{"compound": "MgSnBi2", "space_group": "I-42d", "method": "PBEsol", "volume [Å³ per atom]": 37}
{"compound": "BaAs2B2O7", "space_group": "R32", "system": "using the BaSb2B2O7 cell parameters", "method": "PBEsol", "mean distance to the nearest neighbour [Å]": 1.658, "mean distance from the As site to its 3 nearest neighbours [Å]": 1.811}
{"compound": "Ag2RuBr6", "space_group": "Fm-3m", "system": "using the K2RuBr6 cell parameters", "method": "PBEsol", "density of states within about 0.2 eV of the Fermi level [states/eV per atom]": 0.469, "spin polarisation near the Fermi level [%]": -87.10, "largest spin moment on one atom [μB]": 1.276}
{"compound": "Ti3Co6Ni2Pt", "space_group": "C2/m", "method": "PBEsol", "calculated band gap [eV]": 0.0}